DFT results

| Formula | Symmetry | System | Theory | Theoretical bandgap energy [eV] |
|---|---|---|---|---|
| Ti4IrRh | No. 123 | (101) surface, 5.8 Å film | HSE06 hybrid DFT | 0.00 |